{"formula": "β-Al1.5Ga0.5O3/β-Al1.25Ga0.75O3 on β-Al1.25Ga0.75O3(001)", "xc": "a dielectric-dependent hybrid with spin–orbit coupling", "remark": "this method failed a lab check: barrier for holes", "barrier height for holes going from β-Al1.5Ga0.5O3 to β-Al1.25Ga0.75O3 [eV]": -0.087}
{"formula": "KTa0.75Nb0.25O3/Sr0.5Pb0.5SnO3 heterojunction, coherently strained to (001)-oriented Sr0.5Pb0.5SnO3", "xc": "a dielectric-dependent hybrid with spin–orbit coupling", "barrier height for holes going from KTa0.75Nb0.25O3 to Sr0.5Pb0.5SnO3 [eV]": -0.363, "calculated Eg(KTa0.75Nb0.25O3) [eV]": 3.306, "calculated Eg(Sr0.5Pb0.5SnO3) [eV]": 3.290}